DFT results

Within r2SCAN meta-GGA, Mo substituting for Al at the (211) twin boundary in θ-CuAl2 (most stable solute configuration, Γ = 1/0.74 atoms/nm²) is found to have a minimum Mo-Al distance from the solute of 2.58 angstrom, a minimum Mo-Cu distance from the solute of 2.73 angstrom, a Bader charge of solute Mo of -0.91 e, a Hirshfeld-projected local moment on the Mo impurity atom of 0.00 μB and a Voronoi volume V_V of solute Mo of 15.3 Å3.